Simulation summary

## Sc2HfN3 [P-3m1, no. 164], neutral carbon at an interstitial site, relative to the pure elements, supercell of 24 atoms
r²SCAN results
defect formation energy: 5.1 eV

## Ca2AgGaN [P2_1/m, no. 11], (001) facet, 22.1 Å thin film
N12 results
calculated band gap: 0.0 eV

## V11Mo [Immm, no. 71], (001) facet, 6.3 Å thin film
LDA results
electronic DOS in a window of about ±0.2 eV centered on the Fermi energy: 1.608 states/eV per atom

## Cu3AsS4 [I-42m, no. 121], sodium-on-arsenic substitution, substitution level 1/4
r²SCAN results
substitution energy E_sub: 0.2 eV

## Ru3GaAl2 [Cmmm, no. 65], neutral missing gallium atom, 24-atom simulation cell
r²SCAN results
avg. 1NN radial relaxation around the defect (+ outward, − inward): -0.073 angstrom
greatest distance moved by any host atom: 0.093 angstrom

## K2Ca2PAs [P4mm, no. 99], silicon-on-arsenic substitution, substitution level 1/4
HSE results
total spin moment per cell: 1 Bohr magnetons
largest local spin magnetic moment μ_spin: 0.485 Bohr magnetons

## Ta2WMoC4 [P3m1, no. 156]
GGA-PBEsol results
atomic volume: 11 A^3/atom

## YLuO3 [R3c, no. 161], (11-20) facet, 8.5 Å thin film
HSEsol results
remark: doubtful: it includes the strain energy of another functional's geometry
surface energy: 1.4 J/m2

## CaLaPd4Ga2 [P-6m2], (11-20) surface, 6.5 Å film
r²SCAN results
mean nearest-neighbour distance: 2.647 angstrom
vertical distance between the film's topmost and bottommost nuclei: 4.732 angstrom
shortest nearest-neighbor distance: 2.515 angstrom

## NaI3O8 [P-4], P substituting for O (site 4 of 4), 6.25% P
GGA-PBEsol results
total spin moment per cell: 1 Bohr magnetons
largest local spin magnetic moment μ_spin: 0.532 Bohr magnetons

## gamma'-MoC [P63/mmc]
LDA results
electronic DOS in a window of about ±0.4 eV centered on the Fermi energy: 0.401 states/eV per atom

## Zn2V3MnO8 [C2/m], neutral V vacancy (site 1 of 2), 28-atom cell
GGA-PBEsol results
electronic DOS in a window of about ±0.4 eV centered on the Fermi energy: 0.520 states/eV per atom
spin polarisation of the electronic states near the Fermi level: -31.13 %
total spin moment per cell: 1.656 Bohr magnetons
largest local spin magnetic moment μ_spin: 2.408 Bohr magnetons

## Hf2Zr2S3Se5 [Pm, no. 6], indium-on-zirconium substitution (next to 1 S and 5 Se), substitution level 1/4
r2SCAN+D3(BJ) results
substitution energy E_sub: 4.2 eV

## WS2O [Cmme, no. 67]
GGA-PBEsol results
Voigt–Reuss–Hill shear modulus: 25.26 GPa
Hill-averaged Young's modulus: 62.10 GPa
Poisson's ratio (Voigt–Reuss–Hill average): 0.229
speed of sound (longitudinal, polycrystalline): 3.867 km/s
transverse sound velocity vt of the polycrystalline aggregate: 2.291 km/s
θD from elastic constants: 266.5 K

## CsYbS2 [R-3m], (11-20) surface, 4.0 Å film
r²SCAN results
surface energy: 0.4 J/m2

## Ag2TlAsS4 [I222, no. 23], (010) facet, 10.2 Å thin film
WC results
electron affinity (EA): 4.1 eV

## L12 Au3Cu, gallium-on-copper substitution, 25% Ga doping
HISS results
electronic DOS in a window of about ±0.4 eV centered on the Fermi energy: 0.251 states/eV per atom

## Sr2Pt4NiGe3 [P-4m2, no. 115], neutral strontium interstitial, 30-atom simulation cell
GGA-PBEsol results
electronic DOS in a window of about ±0.4 eV centered on the Fermi energy: 0.499 states/eV per atom

## InSb2Te4 [R-3m, no. 166]
MACE-MPA-0 (machine-learned potential) results
remark: doubtful: it includes the strain energy of another functional's geometry
E_form: -0.2 eV per atom

## hcp elemental iron, substitutional tantalum, substitution level 1/36
SevenNet-l3i5 (machine-learned potential) results
remark: doubtful: it relaxed to a cell whose proportions differ from the given one's by over 8%
substitution energy E_sub: -0.5 eV

## SrPd2Bi [R-3m, no. 166], neutral missing strontium atom, relative to the pure elements, supercell of 32 atoms
GGA-PBEsol results
defect formation energy: 3.3 eV

## La5YO9 [P31m, no. 157], strontium-on-lanthanum substitution (7-fold site), substitution level 1/10
r²SCAN results
total spin moment per cell: 1.004 Bohr magnetons
largest local spin magnetic moment μ_spin: 0.098 Bohr magnetons

## ZnB2CrO6 [R-3, no. 148], neutral missing zinc atom, 40-atom simulation cell
r2SCAN+rVV10 results
electronic DOS in a window of about ±0.4 eV centered on the Fermi energy: 0.188 states/eV per atom
spin polarisation of the electronic states near the Fermi level: 99.75 %
total spin moment per cell: 6 Bohr magnetons
largest local spin magnetic moment μ_spin: 1.966 Bohr magnetons

## In3Al3N2As4 [P3m1, no. 156], neutral missing indium atom (next to 4 As), relative to the pure elements, supercell of 36 atoms
r²SCAN results
defect formation energy: 2.0 eV

## Cs4Pb4I9Br3 [Pm, no. 6]
r²SCAN results
calculated band gap: 2.8 eV

## Fe4Co4PtNi [Amm2, no. 38], (010) facet, 5.4 Å thin film
HSE results
calculated band gap: 0.0 eV

## Ti2VC [P6_3/mmc, no. 194], (11-20) facet, 7.3 Å thin film
r²SCAN results
surface energy: 2.2 J/m2

## Ti6GeSi2 [P31m], neutral Ge vacancy, 54-atom cell
GGA-PBEsol results
electronic DOS in a window of about ±0.4 eV centered on the Fermi energy: 0.768 states/eV per atom

## TiPtAuCu [I-4m2, no. 119], (100) facet, 9.7 Å thin film
HSE results
workfunction: 4.9 eV

## CsK4H5 [C2/m], (100) surface, 11.7 Å film
HSEsol results
ionization potential (IP): 4.4 eV

## Sr2In3 [Fdd2, no. 43]
HSE results
electronic DOS in a window of about ±0.2 eV centered on the Fermi energy: 0.430 states/eV per atom

## RuPt5Pd4 [P4/mmm, no. 123], (101) facet, 10.8 Å thin film
vdW-DF results
remark: doubtful: it includes the strain energy of another functional's geometry
surface energy: 1.7 J/m2